DFT results

Ca-Pt-Au compound Ca₂PtAu (space group P4/mmm) by HISS (remark: without LO-TO splitting) => top zone-centre optical mode 245 cm^-1
Sn₃ZnO₄ (tin zinc oxide) (space group Amm2), -3% (001) biaxial strain, out-of-plane dimension fixed by rVV10 => softest optical mode frequency at q = 0 (negative if unstable) 67.77 cm^-1